Simulation summary

formula  space group  method  result
ZrNb3Mn8  Cm  r²SCAN  plasma frequency ωp 1.60 eV; Fermi-surface rms average of vF 1.39 ×10⁵ m/s; λ × ρ0 29.4 ×10⁻¹⁶ Ω m²; smallest principal plasma frequency 1.36 eV; max. plasma freq. 1.85 eV; ρ0λ along the best axis 23.0 ×10⁻¹⁶ Ω m²
La5Ru2Pd  I4/mcm  r²SCAN  plasma frequency ωp 2.52 eV; Fermi-surface rms average of vF 3.11 ×10⁵ m/s; λ × ρ0 25.7 ×10⁻¹⁶ Ω m²; smallest principal plasma frequency 2.31 eV; max. plasma freq. 2.90 eV; ρ0λ along the best axis 19.9 ×10⁻¹⁶ Ω m²
V2Co3Ga3  Immm  r²SCAN  plasma frequency ωp 3.03 eV; Fermi-surface rms average of vF 3.37 ×10⁵ m/s; λ × ρ0 19.5 ×10⁻¹⁶ Ω m²; smallest principal plasma frequency 1.00 eV; max. plasma freq. 4.07 eV; ρ0λ along the best axis 10.9 ×10⁻¹⁶ Ω m²
Ca5Pd  Pnma  r²SCAN  plasma frequency ωp 2.59 eV; Fermi-surface rms average of vF 3.56 ×10⁵ m/s; λ × ρ0 27.7 ×10⁻¹⁶ Ω m²; smallest principal plasma frequency 2.39 eV; max. plasma freq. 2.88 eV; ρ0λ along the best axis 23.3 ×10⁻¹⁶ Ω m²
DyVB4  Pbam  r²SCAN  plasma frequency ωp 1.85 eV; Fermi-surface rms average of vF 2.82 ×10⁵ m/s; λ × ρ0 43.9 ×10⁻¹⁶ Ω m²; smallest principal plasma frequency 1.47 eV; max. plasma freq. 2.26 eV; ρ0λ along the best axis 33.4 ×10⁻¹⁶ Ω m²
Pd6InGe  P4/mmm  r²SCAN  plasma frequency ωp 3.85 eV; Fermi-surface rms average of vF 3.61 ×10⁵ m/s; λ × ρ0 13.7 ×10⁻¹⁶ Ω m²; smallest principal plasma frequency 3.82 eV; max. plasma freq. 3.92 eV; ρ0λ along the best axis 12.6 ×10⁻¹⁶ Ω m²
La2Te  Cmcm  r2SCAN+rVV10  plasma frequency ωp 3.20 eV; Fermi-surface rms average of vF 3.89 ×10⁵ m/s; λ × ρ0 19.9 ×10⁻¹⁶ Ω m²; smallest principal plasma frequency 1.80 eV; max. plasma freq. 4.54 eV; ρ0λ along the best axis 10.7 ×10⁻¹⁶ Ω m²
filled skutterudite BaRu4P12  -  r²SCAN  plasma frequency ωp 1.73 eV; Fermi-surface rms average of vF 2.99 ×10⁵ m/s; λ × ρ0 56.5 ×10⁻¹⁶ Ω m²